{"compound": "AgY2LiTe4", "space_group": "P3m1", "method": "HSE06", "calculated bandgap [eV]": 1.40}
{"compound": "IrLi2Ge", "space_group": "F-43m", "method": "PBEsol", "calculated bandgap [eV]": 0.00}
{"compound": "Mo3W2Si3", "space_group": "I4/m", "method": "r²SCAN", "calculated bandgap [eV]": 0.00}
{"compound": "Pd6Ba2Si", "space_group": "Immm", "method": "r²SCAN", "calculated bandgap [eV]": 0.00}
{"compound": "CoLiP", "space_group": "P-62m", "method": "r2SCAN+rVV10", "calculated bandgap [eV]": 0.00}
{"compound": "CaY3CuAu3Si4", "space_group": "P63/mmc", "method": "r²SCAN", "calculated bandgap [eV]": 0.00}
{"compound": "N4H15CuAl4F16", "space_group": "P1", "method": "HSE06", "calculated bandgap [eV]": 5.00}
{"compound": "HfBaNaSbO6", "space_group": "P2_1/m", "method": "HSE06", "calculated bandgap [eV]": 5.38}